{"compound": "BaSrLa4Mg2O10", "space_group": "I422, no. 97", "method": "HISS", "calculated lowest direct bandgap [eV]": 5.796}
{"compound": "Y3NbO7", "space_group": "Cmcm, no. 63", "method": "B3LYP", "calculated lowest direct bandgap [eV]": 4.834}
{"compound": "LaBiO4", "space_group": "C2/c, no. 15", "method": "GW (G0W0@PBEsol)", "calculated lowest direct bandgap [eV]": 2.544}
{"compound": "AuI", "space_group": "C2/m, no. 12", "method": "DFT (LDA)", "calculated lowest direct bandgap [eV]": 1.380}
{"compound": "Zn2HfO4", "space_group": "C2/m, no. 12", "system": "-0.5% (010) biaxial strain", "method": "hybrid DFT (HSE06)", "calculated lowest direct bandgap [eV]": 4.570, "strain energy E_s [meV per atom]": 0.553, "average in-plane normal stress (+ tensile, − compressive) [GPa]": -1.389}
{"compound": "KNa2POS3", "space_group": "Cm, no. 8", "system": "at p = 1 GPa", "method": "vdW-DF-cx", "calculated lowest direct bandgap [eV]": 3.191}
{"compound": "ScAlN2", "space_group": "R-3m", "system": "-0.8% uniaxial strain along [11-20]", "method": "GLLB-SC", "calculated lowest direct bandgap [eV]": 3.910}
{"compound": "GaAl2N2As", "space_group": "P2_1, no. 4", "method": "N12", "calculated lowest direct bandgap [eV]": 2.263}
{"compound": "MoO2I2", "space_group": "C2/c", "method": "hybrid DFT (HSE06)", "remark": "doubtful", "calculated lowest direct bandgap [eV]": 0.293}
{"compound": "Ba2Zn2Sb2O", "space_group": "P63/mmc", "method": "DFT-PBEsol", "calculated lowest direct bandgap [eV]": 0.655}
{"compound": "NaCaLuH6", "space_group": "P-6", "system": "-1% biaxial strain in the (0001) plane", "method": "hybrid DFT (HSE06)", "calculated lowest direct bandgap [eV]": 4.802}
{"compound": "SrMg3SnN4", "space_group": "Cm", "system": "+2.25% biaxial strain in the (001) plane, other dimensions held", "method": "DD-r²SCANH", "calculated lowest direct bandgap [eV]": 2.484}
{"compound": "Ga4AlP2As3", "space_group": "R3m, no. 160", "system": "-3% (0001) biaxial strain", "method": "hybrid DFT (HSE06)", "calculated lowest direct bandgap [eV]": 2.030, "strain energy E_s [meV per atom]": 24.10, "average in-plane normal stress (+ tensile, − compressive) [GPa]": -6.143}
{"compound": "BaPdTe", "space_group": "F-43m, no. 216", "system": "cell parameters taken from CaPdTe", "method": "hybrid DFT (HSE06)", "calculated lowest direct bandgap [eV]": 2.037}
{"compound": "InGaAl2N4", "space_group": "C2/m, no. 12", "method": "hybrid DFT (HSE06)", "calculated lowest direct bandgap [eV]": 3.569}
{"compound": "SnGeBi2Te5", "space_group": "R3m, no. 160", "method": "rVV10", "calculated lowest direct bandgap [eV]": 0.391}